Calculated properties

The reaction Ta-N + HF → Ta-F + H-N of one molecule with one Ta-N bond in non-crystalline Ta3N5 (FS of the reaction at a single 1.96 Å bond chosen for low ETS, 5 N around the attacked Ta and 3 Ta around the leaving N, its other bonds at 98° and 151° to this one) was studied in r2SCAN+rVV10 (remark: a learned potential made the glass; other bonds change too; the molecule falls apart with no barrier; the attacked bond doesn't fully break), where its separation between the Ta under attack and the departing N equals 2.10 Å, its Ta–F distance (attacked atom to the molecule's F) equals 2.01 Å, its separation between the incoming molecule's F and the transferred H equals 2.02 Å and its leaving N–transferred H separation equals 1.04 Å.